Computed values

Q: What does r²SCAN give for rhombohedral GdGaO₃ in R3c (remark: doubtful: the cell and its end members may not have kept one structure)?
A: The ΔH_mix relative to Ga₂O₃ (R3̄c) and Gd₂O₃ (R3̄c) is -29.91 meV/atom.